Simulation summary

Rb2NaCo3F12 (C2/m)
functional: r2SCAN
net magnetization: 0.22 Bohr magnetons per atom

BiCrO3 (R32), -1% uniaxial strain along [0001]
functional: PBE+U
net magnetization: 0.60 Bohr magnetons per atom
measured: unstrained BiCrO3 (C2/c): saturation moment per atom 0.01 μB (in a saturating field, approximate weak net moment of antiferromagnet, below 120 K)

HFeO2 (Pmn21)
functional: WC
net magnetization: 0.25 Bohr magnetons per atom

Hf3V2Se10 (P-3m1, trigonal)
functional: PBE+D3(BJ)
net magnetization: 0.15 Bohr magnetons per atom